Mg2BeBN3 (P63/mmc) / DFT-PBEsol / electron effective mass: 0.35 m_e
ZnCdTe₂ (Cm) / DFT-HSE06 / density: 5.612 g/cm³ / mean distance to the nearest neighbour: 2.707 Å / lattice constant a: 14.87 Å / lattice constant b: 4.478 Å / lattice constant c: 7.808 Å / β of the conventional cell: 99.79 °